Computed values

Within HSE06 ΔSCF, an N atom (bonded to 3 Ga at 1.91 to 1.95 Å and 1 Al at 1.92 Å; 2.3 Å from the defect's centre; 6.1 Å into the Al0.25Ga0.75N from the interface at the Ga face (0001) of GaN) at interstitial H (charge -1; 4.8 Å into the Al0.25Ga0.75N from the interface at the Ga face (0001) of GaN) in a stack of pseudomorphic Al0.25Ga0.75N on GaN(0001) (remark: atoms' shifts narrowly missed their lab check; one small model of the interface; the alloy is an ordered stand-in; includes this model's interface dipole) is found to have a N 1s core-level shift (CLS) from the mean binding energy inside the GaN in the absence of the defect of -0.66 eV.